Simulation summary

Formula & Space group & System & Theory & Remark & Result \\
\hline
Lu2UHfO8 & I-4m2, #119 & - & HSE06 & - & calculated band gap 3.12 eV \\
Ba2SrBeO4 & P21/m & - & r2SCAN+rVV10 & - & density 5.39 g/cm³; energy above competing phases 85 meV/atom; cohesive energy 5.59 eV/atom \\
Ta2NbO3 & P4/mmm & - & r2SCAN & - & density 11.17 g/cm³; energy above competing phases 14 meV/atom; cohesive energy 7.33 eV/atom; states at Fermi level 0.29 per eV per atom \\
ZnGeP2 (zinc germanium phosphide) & P-42c, #112 & neutral Zn monovacancy (V_Zn), Zn-rich & r2SCAN & - & formation energy 3.00 eV \\
WRu2Os & Cmcm, #63 & slab: large & RPBE & −0.40 eV on another face & adsorption energy of N less that of O by RPBE -0.09 eV \\
FeCoP & F-43m, #216 & - & r2SCAN & - & net magnetic moment 1.33 μB/atom \\
Cd4Ti8N7 & P-3m1 & - & PBEsol & - & shear modulus 102 GPa; Young's modulus 255 GPa \\
YIrGe & Pnma, #62 & - & r2SCAN & - & net magnetic moment 0.00 μB/atom \\
Sc5RhPd3Cu & P4/nmm, #129 & interstitial H atom (H_i) & r2SCAN & - & binding energy of one added H atom 1.03 eV; volume that one added H atom takes up 2.1 Å³; change of the cell's net moment with one H atom added -0.84 μB \\
NdGeC6 & P6/mmm, #191 & (0001) slab & r2SCAN+D4 & - & work function 3.32 eV \\
Mg2InVN4 & I-42m, #121 & - & r2SCAN+rVV10 & - & formation energy -0.90 eV/atom \\
Ni23OsSi8 & P4/mmm, #123 & - & r2SCAN & the magnetic order is undecided & largest atomic moment 0.21 μB; magnetisation 0.11 T; size of the spin polarisation at Fermi level 54 %; lead of parallel spins over the best other order 1 meV per magnetic atom \\
Ba4ScHfTa2O12 & R-3m, #166 & neutral O monovacancy (V_O) & r2SCAN & - & change of the net moment by a vacancy 0.00 μB \\
Y4Cu2Te3 & P-3m1 & (01-12) surface & r2SCAN & - & surface energy 0.70 J/m2 \\
Cs3LiSi4 & Pnma & - & r2SCAN & - & density 3.13 g/cm³; energy above competing phases -1 meV/atom; cohesive energy 2.98 eV/atom \\
Ti4NbOs & C2/m, #12 & neutral Nb monovacancy (V_Nb) & r2SCAN & - & change of the net moment by a vacancy 6.2 μB \\